Simulation summary

YZrAsS5 [P2_1, no. 4] / r²SCAN+rVV10 / volume per atom: 21 Å3/atom
La2VO5 [P-1, no. 2] / r²SCAN+U / formation energy per atom: -3.3 eV per atom
La2NbO4 [Cm, no. 8] / r2SCAN meta-GGA / volume per atom: 16 Å3/atom
Y4O5 [P-3m1] / r2SCAN meta-GGA / net magnetization: 0.0 μB/atom
Bi2Sn3Se3 [Pm-3m] / r²SCAN+rVV10 / G-modulus: 25 GPa / E: 65 GPa
Gd2Mg2O5 [P-1, no. 2] / r2SCAN meta-GGA / formation energy per atom: -3.3 eV per atom
HgIn2GeAs4 [I-4, no. 82] / r2SCAN meta-GGA / ρ: 6.18 g cm⁻³ / energy relative to the most stable decomposition products: 46 meV per atom / atomisation energy per atom: 2.75 eV per atom / density of states at the Fermi level: 0.00 per eV per atom
GaSiO2 [P1, no. 1] / r2SCAN meta-GGA / ρ: 3.57 g cm⁻³ / energy relative to the most stable decomposition products: 64 meV per atom / atomisation energy per atom: 5.50 eV per atom / density of states at the Fermi level: 0.10 per eV per atom